Compound	Symmetry	Case	Theory	Result
hexagonal diamond silicon	P6_3/mmc, hexagonal	(11-20)-oriented surface, 11.4 Å film, hydrogen-capped	HSE	ionization energy 5.03 eV
orthorhombic CdZn3SeS2Te	Pmm2, orthorhombic	-	PET-OMat-S (machine-learned potential)	volume 24.7 Å³/atom